- V6CrGe in Amm2: DFT-r2SCAN reflectivity (450 nm) 53 %, reflectivity (550 nm) 55 %, reflectivity (633 nm) 58 %, reflectivity (650 nm) 59 %
- TlK2AsCl6 in R3: r2SCAN+rVV10 As–Cl nearest-neighbor distance 2.49 angstrom, Tl–Cl nearest-neighbor distance 3.02 angstrom, K–Cl nearest-neighbor distance 3.10 angstrom
- AuPdMgSc in F-43m: DFT-r2SCAN mean atoms-in-molecules (AIM) basin volume for Sc 10.6 Å3, mean atoms-in-molecules (AIM) basin volume for Mg 5.8 Å3, mean atoms-in-molecules (AIM) basin volume for Pd 25.2 Å3, mean atoms-in-molecules (AIM) basin volume for Au 28.8 Å3
- CrTl3Rb3Br8 in C2/m: r2SCAN+U+rVV10 shifted to the HSE06 gap long-wavelength index of refraction 1.76, high-frequency dielectric constant 3.10, n(589 nm) 1.80, birefringence in the long-wavelength limit 0.041, birefringence at 589 nm 0.045, Abbe's number 28
- Hg4SiS6 in Cc: DFT-r2SCAN effective mass of electrons in the [10−1] direction 0.13 mₑ, effective mass of electrons in the [101] direction 0.16 mₑ, electron effective mass along [010] 0.16 mₑ
- In3AgCa in I4mm: DFT-r2SCAN imaginary dielectric function ε2 (interband only) at 3 eV 14, imaginary dielectric function ε2 (interband only) at 5 eV 2.5
- Al2Ni5 in Cccm: DFT-r2SCAN ΔHf -0.36 eV atom⁻¹
- AuCoLa2C in P4/mmm: DFT-r2SCAN Drude plasma energy ħΩ_p 3.09 eV, rms band velocity at the Fermi level 4.06 ×10⁵ m/s, ρλ 23.4 ×10⁻¹⁶ Ω m², min. plasma freq. 2.84 eV, maximum plasma energy ħω_p 3.21 eV, resistivity × MFP along the best axis 22.1 ×10⁻¹⁶ Ω m²
- Pd3Mg2Y in P4/mmm: DFT-r2SCAN imaginary dielectric function ε2 (interband only) at 0.5 eV 68, imaginary dielectric function ε2 (interband only) at 0.75 eV 36, imaginary dielectric function ε2 (interband only) at 1 eV 22, imaginary dielectric function ε2 (interband only) at 1.25 eV 14, imaginary dielectric function ε2 (interband only) at 1.5 eV 8.9, imaginary dielectric function ε2 (interband only) at 2 eV 8.6
- Nb in Fd-3m: DFT-r2SCAN shear modulus μ 47.8 GPa, Young modulus 131 GPa, ν 0.38, density ρ 8.22 g/cm³, K 176 GPa, universal anisotropy factor AU 0.07 [measured: Nb (Im-3m): shear modulus = 38.2 GPa (0 K), Young's modulus = 103 GPa, bulk modulus = 170.2 GPa (300 K); Nb (bc cubic, Im-3m): density = 8.57 g/cm³ (293 K); Nb (bcc, Im-3m): Poisson's ratio = 0.399]
- GaPdBa in P2_13: DFT-r2SCAN 4p orbital population per Ga atom (occupied states) 2.5, band center ε_4p − EF of occupied Ga states -1.89 eV
- CBrF3 in P21/c: r2SCAN+rVV10 shifted to the HSE06 gap direct-transition absorption onset at α = 1 × 10⁴ cm⁻¹ 6.57 eV, calculated E_onset − Eg 0.10 eV, direct-transition absorption onset at α = 10 × 10⁴ cm⁻¹ 6.80 eV, direct absorption coefficient at 589 nm 0.00 per μm, ideal solar cell efficiency for a 0.5 μm thick absorber with direct absorption only 0.0 %
- C10H10Br6CuN2 in P-1: r2SCAN+rVV10 copper site moment 0.51 Bohr magnetons
- Np2AgNa3Te6 in C2/m: r2SCAN+rVV10 mean atoms-in-molecules (AIM) basin volume for Na 10.1 Å3, mean atoms-in-molecules (AIM) basin volume for Ag 21.9 Å3, mean atoms-in-molecules (AIM) basin volume for Np 22.1 Å3, mean atoms-in-molecules (AIM) basin volume for Te 45.6 Å3
- Pm2LiCsS4 in Cmcm: DFT-HSE06 (remark: 4f levels left out) calculated energy band gap 2.68 eV
- Au6AlBi in P4/mmm: DFT-r2SCAN Fermi-level DOS projected onto Au 5d orbitals (per eV per Au atom) 0.10, Fermi-level DOS projected onto Al 3p orbitals (per eV per Al atom) 0.46, Fermi-level DOS projected onto Bi 6s orbitals (per eV per Bi atom) 0.010, Fermi-level DOS projected onto Bi 6p orbitals (per eV per Bi atom) 0.76
- ScHf2Cu4Ge4 in Immm: DFT-r2SCAN ΔHf -0.48 eV atom⁻¹
- Pt2CuTe4 in Cmmm: r2SCAN+rVV10 density of states at the Fermi level with spin-orbit coupling 0.32 per eV per atom
- In2MgSc2 in P4/mbm: DFT-r2SCAN NN In–In separation 2.85 angstrom, Mg–In nearest-neighbor distance 2.94 angstrom, Sc–In nearest-neighbor distance 2.95 angstrom
- VHfO4 in C2/m: r2SCAN+U 5d orbital population per Hf atom (occupied states) 1.7, barycentre of the filled part of the Hf 5d band referenced to the valence band edge Ev -4.81 eV, 3d orbital population per V atom (occupied states) 2.9, barycentre of the filled part of the V 3d band referenced to the valence band edge Ev -3.65 eV, 2p orbital population per O atom (occupied states) 4.9, barycentre of the filled part of the O 2p band referenced to the valence band edge Ev -3.88 eV
- Ga4Co3Y2 in Fmmm: DFT-r2SCAN Fermi-level DOS projected onto Y 4d orbitals (per eV per Y atom) 0.49, Fermi-level DOS projected onto Co 3d orbitals (per eV per Co atom) 0.65, Fermi-level DOS projected onto Ga 4s orbitals (per eV per Ga atom) 0.055, Fermi-level DOS projected onto Ga 4p orbitals (per eV per Ga atom) 0.29
- SnTl2Te5 in I4/mcm: r2SCAN+rVV10 imaginary dielectric function ε2 (interband only) at 3 eV 15, imaginary dielectric function ε2 (interband only) at 5 eV 7.9
- Au2Y6N in P2_1/c: DFT-r2SCAN Fermi-level DOS projected onto Y 4d orbitals (per eV per Y atom) 0.81, Fermi-level DOS projected onto Au 5d orbitals (per eV per Au atom) 0.062, Fermi-level DOS projected onto N 2p orbitals (per eV per N atom) 0.053
- AcIn2TlBr6 in R3: r2SCAN+rVV10 6d orbital population per Ac atom (occupied states) 1.6, 5f orbital population per Ac atom (occupied states) 0.4, barycentre of the filled part of the Ac 5f band referenced to the valence band edge Ev -2.13 eV, 4p orbital population per Br atom (occupied states) 5.3, barycentre of the filled part of the Br 4p band referenced to the valence band edge Ev -2.19 eV